{"compound": "TiNiGe2 (100)", "space_group": "P4/nmm", "system": "slab thickness = 3.7 Å", "method": "GGA-PBEsol", "surface energy per unit area [J/m²]": 1.42}
{"compound": "Ni3Au", "space_group": "I4/mmm", "system": "substitutional Li on the Ni site (site 1 of 2), 4.17% Li-doped", "method": "GGA-PBEsol", "remark": "doubtful: the k-mesh, or the interpolation on it, may be too coarse", "total magnetization of the cell [μB]": 12.15}
{"compound": "Au7ZnIn2Sb2", "space_group": "Fmmm", "system": "substitutional Ni on the Au site (6-fold site), 1 out of 14", "method": "vdW-DF2", "remark": "doubtful: it includes the strain energy of another functional's geometry", "substitution energy E_sub [eV]": 0.21}
{"compound": "Hf4Zr2CN5", "space_group": "C2/m", "system": "substitutional O on the N site (site 2 of 3), 1 out of 15", "method": "r²SCAN", "lattice parameter a [angstrom]": 5.590, "unit-cell edge length b [angstrom]": 9.709, "lattice constant c [angstrom]": 5.597, "average bond length at the dopant site (6 nearest neighbors) [angstrom]": 2.367, "relative change in mean atomic volume [%]": 0.161}
{"compound": "AgAuCuSn (001)", "space_group": "P2_1/m", "system": "slab thickness = 10.4 Å", "method": "r²SCAN", "surface energy per unit area [J/m²]": 0.57}
{"compound": "MgY2Pd3Al4", "space_group": "P-4m2", "system": "substitutional Cu on the Pd site (8-fold site), 1 out of 12", "method": "GGA-PBEsol", "density of states N(E) averaged over approximately E_F ± 0.4 eV [states/eV per atom]": 0.584}
{"compound": "RuRh2Ga3", "space_group": "P-3m1", "system": "substitutional Au on the Ru site, 25% Au-doped", "method": "r²SCAN", "density of states N(E) averaged over approximately E_F ± 0.4 eV [states/eV per atom]": 0.310}
{"compound": "Sr3MgIn2", "system": "(110) film, about 9 Å thick, with Cd for the outermost In", "method": "r²SCAN", "remark": "doubtful", "density of states N(E) averaged over approximately E_F ± 0.2 eV [states/eV per atom]": 0.834}
{"compound": "palladium(II) selenide (PdSe)", "space_group": "R3m", "system": "(11-20)-oriented surface, slab thickness = 5.3 Å", "method": "rMS-RPBEl", "remark": "doubtful: it includes the strain energy of another functional's geometry", "surface energy per unit area [J/m²]": 0.34}
{"compound": "HfPo (11-20)", "space_group": "P6_3/mmc", "system": "slab thickness = 7.4 Å", "method": "GGA-PBEsol", "E_vac − E_F [eV]": 3.68}
{"compound": "KLiS (100)", "space_group": "P4/nmm", "system": "slab thickness = 8.5 Å", "method": "r2SCAN+rVV10", "VBM depth below vacuum [eV]": 4.13}
{"compound": "Ca9Sn3O2", "space_group": "P-3m1", "system": "substitutional Mg on the Ca site (14-fold site), 1 out of 18", "method": "CAM-B3LYP+SOC", "theoretical largest gap near E_F [eV]": 2.632, "theoretical E_gap (HOMO-LUMO) [eV]": 2.632}
{"compound": "TlCrBF6", "space_group": "P1", "method": "HSE", "largest local spin magnetic moment μ_spin [μB]": 3.697, "median photon energy of the optical transitions [eV]": 12.25}
{"compound": "Sc3Ir6Al2Ga19", "space_group": "P1", "system": "large pair separation", "method": "r²SCAN", "d_min(Al–Al) [angstrom]": 5.022}
{"compound": "PuAl4", "space_group": "Imma", "method": "PET-OMat-S (machine-learned potential)", "remark": "not the ground state", "shear modulus (VRH average) [GPa]": 47.98, "Young's modulus (Voigt–Reuss–Hill average) [GPa]": 118.2, "Voigt-Reuss-Hill Poisson ratio ν_VRH": 0.232, "speed of sound (longitudinal, polycrystalline) [km/s]": 4.692, "transverse sound velocity v_t of the polycrystalline aggregate [km/s]": 2.771, "Debye characteristic temperature from elastic data [K]": 344.3}
{"compound": "ZrNi2Si2", "space_group": "I4/mmm", "system": "Ag substituting for Ni, 1 in 10", "method": "GGA-PBEsol", "substitution energy E_sub [eV]": 1.93}